SrPd₂Al(100) (Pmmn, no. 59), 8.6 Å film by HSE06 => theoretical band gap 0.00 eV
Tl₂Pd₃Se₄ (Fmmm, no. 69) by HSEsol => theoretical band gap 0.76 eV